{"formula": "GeSi11C12", "sg": "Pm", "case": "wavelength: 193, thickness: 1000, diameter: 30, bias: 2, gap: HSE06, bands: semilocal", "xc": "a photodiode's simulation (drift-diffusion, with HSE06's gap and AMSET on r2SCAN's bands)", "bandwidth (BW) as a photodiode [GHz]": 41.49, "quantum efficiency η at λ = 193 nm [%]": 100, "bandwidth × quantum efficiency [GHz]": 41.49, "saturation photocurrent per unit area [A/cm²]": 6294.2}
{"formula": "ZrPd2Pt intermetallic", "sg": "P4/mmm, No. 123", "case": "spin-orbit: if heavy", "xc": "the Boltzmann equation for a metal (r2SCAN, scaled by Ziman's formula, with PBEsol's spin-orbit correction)", "ρph(77 K) from Ziman's formula (r2SCAN, with any SOC correction) [μΩ·cm]": 2.50}
{"formula": "hafnium thallium carbide (Hf3TlC2)", "sg": "P63/mmc, No. 194", "xc": "GGA-PBEsol", "heat of formation [eV/atom]": -0.83}
{"formula": "calcium orthovanadate", "sg": "C2/m, No. 12", "xc": "the Bethe-Salpeter equation (on r2SCAN's bands)", "Eb^BSE (lowest singlet exciton) [eV]": 1.945, "energy of the lowest singlet exciton relative to the lowest triplet [meV]": 312.5, "f_osc (first bright exciton, optimal polarization) [per nm³]": 1.8, "first bright exciton's total oscillator strength [per nm³]": 0.59, "splitting between the lowest singlet and the first non-dark singlet [meV]": 0.000, "energy offset ΔE of the lowest optically bright exciton from the lowest singlet state [meV]": 343}
{"formula": "strontium manganese oxide (Sr2MnO4)", "sg": "I4/mmm, No. 139", "xc": "r2SCAN+U", "heat of formation [eV/atom]": -2.74}
{"formula": "Pd3CuZn5 intermetallic", "sg": "P-31m, No. 162", "xc": "r²SCAN", "bandwidth of hyperbolic dispersion [eV]": 0.00, "C*": 28, "lightness index L*": 88, "red–green coordinate a*": 6, "yellowness (b*)": 27, "lowest principal plasma energy [eV]": 8.09}
{"formula": "CsKI2", "sg": "P4/mmm", "xc": "r²SCAN", "bulk modulus K [GPa]": 11}
{"formula": "2H-tungsten diselenide", "xc": "an optimally tuned hybrid (PBE-based)", "tuned SR EXX fraction [%]": 6.8, "Wannier function spread (tuning orbital) [Å²]": 4.38}
{"formula": "K3C4S", "sg": "R-3m", "xc": "r2SCAN+rVV10", "resistivity scaling figure of merit ρ0 × λ [10⁻¹⁶ Ω m²]": 58.2, "ρ × λ (best axis) [10⁻¹⁶ Ω m²]": 38.8, "current spin polarization P (majority minus minority) [%]": 0.00}
{"formula": "copper titanium tantalum oxide (Cu3Ti2Ta2O12)", "sg": "Pn-3, No. 201", "xc": "r2SCANh", "max. atomic moment [μ_B]": 0.71, "μ0M [T]": 0.00, "E(lowest non-FM order) − E(FM) [meV per magnetic atom]": -4}
{"formula": "mercury zinc beryllium selenide (HgZn2BeSe4)", "sg": "I-42m, No. 121", "case": "(1 1 0) face", "xc": "r2SCAN+rVV10", "surface energy σ [J/m^2]": 0.51}
{"formula": "TlLa2VMo2O12", "sg": "C2/c", "xc": "Slack's formula on r2SCAN's elastic constants", "lattice thermal conductivity at room temperature from the Slack model [W m⁻¹ K⁻¹]": 0.8}